Formula & Symmetry & System & Theory & Remark & Result \\
\hline
TaRuRhGa (100) & I-4m2, No. 119 & 8.2 Å film & HSE06 hybrid DFT & - & electron work function 4.57 eV \\
SnHfNb2S8 & P2/m & - & r2SCAN+D3(BJ)-ATM & - & N(E) within ~0.4 eV of EF 0.419 states/eV per atom \\
K2MoO2S2 & C2/c & - & vdW-DF2 & - & calculated bandgap energy 2.21 eV \\
NbTe2 (niobium ditelluride) & - & 2D form & r2SCAN+rVV10 & - & electron work function 5.19 eV \\
Ni2AgAl3 & P4/mmm & (110) surface, 4.1 Å film & r2SCAN+rVV10 & doubtful & N(E) within ~0.2 eV of EF 0.494 states/eV per atom \\
TiCu3Al2 & P6_3/mmc, No. 194 & neutral Al_Cu (11-fold site), 48-atom cell & r2SCAN meta-GGA & - & average outward movement of the atoms coordinating the defect site 0.044 Å; maximum host-atom displacement Δr_max 0.281 Å \\
Zn4STe3 & R3m, No. 160 & neutral Zn_Te (site 3 of 3), 32-atom cell, from the pure elements & r2SCAN meta-GGA & - & defect formation energy 3.74 eV \\
In4Se3S & - & Ga substituting for In (site 1 of 4) in a sheet, 12.5% Ga & r2SCAN+D4 & - & EA 4.24 eV \\